Calculated properties

Compound	System	Theory	Remark	E(+1/0) − E$_{V}$, with E$_{V}$ of Si$_{0.75}$Ge$_{0.25}$ [eV]	E(0/-1) − E$_{V}$, with E$_{V}$ of Si$_{0.75}$Ge$_{0.25}$ [eV]
regular Si-Si bond with added Cl near the interface of SiO$_{2}$ on Si$_{0.75}$Ge$_{0.25}$(001) strained to Si	1.6 Å deep in Si$_{0.75}$Ge$_{0.25}$, measured from interface 1	HSE06	one site in one model; the passivant doesn't stay bonded at the defect; the defect moves or rebonds away from this site; its depth differs with its charge; this method missed its lab check	0.08	0.46